Simulation summary

r²SCAN gives monoclinic Ga4InO15Sc3TiZn (C2/m) an ε∞ (r2SCAN) of 4.03.
r²SCAN gives CsTeO2F (P21/c) an ε∞ (r2SCAN) of 2.90.
r²SCAN predicts that triclinic B7Ga24IrN32 (P1) has an ε∞ (r2SCAN) of 5.92.
r²SCAN predicts that trigonal Be3Te4Zn (P3m1) has an ε∞ (r2SCAN) of 7.04.
r²SCAN predicts that Si3C3H4 (Imm2) has an ε∞ (r2SCAN) of 3.76.
r²SCAN gives triclinic GeLu7Nb7O32W (P1) an ε∞ (r2SCAN) of 4.82.
r²SCAN gives orthorhombic InK2NaSb2 (Ibam) an ε∞ (r2SCAN) of 7.47.
r²SCAN gives tetragonal Bi2ILaO4 (P4/mmm) an ε∞ (r2SCAN) of 6.14.